When N₃Sn₂Y (P3̄m1) is calculated with r2SCAN meta-GGA, the density is 7.073 g/cm³, the mean distance to the nearest neighbour is 2.416 Å, the lattice constant a is 3.451 Å, the lattice constant c is 8.385 Å and the mean distance from the Sn site to its 6 nearest neighbours is 2.448 Å.
We ran r2SCAN meta-GGA on Co₃RhSi₈ (Pm3̄m) and found that its density is 5.339 g/cm³, its mean distance to the nearest neighbour is 2.319 Å, its lattice constant a is 5.393 Å, its mean distance from Co to its 8 nearest neighbours is 2.310 Å and its mean distance from Rh to its 8 nearest neighbours is 2.414 Å.
We ran r2SCAN meta-GGA on Hg₆S₅Se (R3m) and found that its density is 7.503 g/cm³, its mean distance to the nearest neighbour is 2.575 Å, its lattice constant a is 4.220 Å, its lattice constant c is 62.11 Å and its mean distance from the Hg site to its 4 nearest neighbours is 2.586 Å.
We ran r2SCAN meta-GGA on C15 LaRu2 (Fd-3m) and found that its density is 10.02 g/cm³, its mean distance to the nearest neighbour is 2.870 Å, its lattice constant a is 7.675 Å and its mean distance from the Ru site to its 6 nearest neighbours is 2.714 Å. As measured, it has a = 7.704 Å (powder, 293 K, X-ray diffraction).
We ran HSE06 hybrid DFT on Al₃Ga₂N₆Sc (P3m1) and found that its density is 4.261 g/cm³, its mean distance to the nearest neighbour is 1.917 Å, its lattice constant a is 3.189 Å, its lattice constant c is 15.46 Å and its mean distance from the Al site to its 4 nearest neighbours is 1.916 Å.
We ran DFT (PBEsol) on CaSi₂Zn₂ (P6₃/mmc) and found that its density is 3.856 g/cm³, its mean distance to the nearest neighbour is 2.544 Å, its lattice constant a is 4.148 Å, its lattice constant c is 13.12 Å and its mean distance from the Zn site to its 4 nearest neighbours is 2.459 Å.
We ran DFT (PBEsol) on W3V (Cmcm) and found that its density is 16.67 g/cm³, its mean distance to the nearest neighbour is 2.668 Å, its lattice constant a is 8.754 Å, its lattice constant b is 8.812 Å, its lattice constant c is 3.111 Å and its mean distance from the W site to its 14 nearest neighbours is 2.873 Å.
When CSn₇ (Amm2) is calculated with r2SCAN meta-GGA, the density is 5.841 g/cm³, the mean distance to the nearest neighbour is 2.534 Å, the lattice constant a is 4.384 Å, the lattice constant b is 8.804 Å, the lattice constant c is 12.42 Å and the mean distance from the Sn site to its first shell of neighbours is 2.734 Å.
We ran r2SCAN meta-GGA on Ag₂CdPbSe₂Te₂ (Fmm2) and found that its density is 6.206 g/cm³, its mean distance to the nearest neighbour is 2.689 Å, its lattice constant a is 8.813 Å, its lattice constant b is 9.062 Å, its lattice constant c is 12.71 Å and its mean distance from the Pb site to its 4 nearest neighbours is 2.809 Å.
We ran DFT (PBEsol) on Se₄Sr (C2/c) and found that its density is 5.288 g/cm³, its mean distance to the nearest neighbour is 2.620 Å, its lattice constant a is 5.961 Å, its lattice constant b is 10.97 Å, its lattice constant c is 7.764 Å and its β of the conventional cell is 93.61 °.
We ran r2SCAN meta-GGA on ScHfRuNi (F-43m) and found that its density is 9.828 g/cm³, its mean distance to the nearest neighbour is 2.760 Å, its lattice constant a is 6.374 Å and its mean distance from the Ni site to its 8 nearest neighbours is 2.760 Å.
We ran r2SCAN meta-GGA on PdZnAgCu (P4mm) and found that its density is 10.00 g/cm³, its mean distance to the nearest neighbour is 2.572 Å, its lattice constant a is 2.999 Å, its lattice constant c is 6.335 Å and its mean distance from the Zn site to its 12 nearest neighbours is 2.719 Å.
We ran DFT (PBEsol) on K3AgAu2Cl6 (C2/m) and found that its density is 3.083 g/cm³, its mean distance to the nearest neighbour is 2.475 Å, its lattice constant a is 8.491 Å, its lattice constant b is 14.56 Å, its lattice constant c is 7.735 Å and its β of the conventional cell is 110.4 °.
When CsLiCdTe2 (I-4m2) is calculated with r2SCAN meta-GGA, the density is 4.882 g/cm³, the mean distance to the nearest neighbour is 3.098 Å, the lattice constant a is 4.665 Å, the lattice constant c is 15.86 Å and the mean distance from the Te site to its 4 nearest neighbours is 2.868 Å.
We ran r2SCAN meta-GGA on Mg2WPt3 (P4/mmm) and found that its density is 14.67 g/cm³, its mean distance to the nearest neighbour is 2.748 Å, its lattice constant a is 2.837 Å, its lattice constant c is 11.50 Å and its mean distance from the Pt site to its 12 nearest neighbours is 2.796 Å.
When SrZn₅ (F4̄3m) is calculated with DFT (PBEsol), the density is 6.288 g/cm³, the mean distance to the nearest neighbour is 2.823 Å, the lattice constant a is 7.593 Å and the mean distance from the Zn site to its first shell of neighbours is 2.883 Å.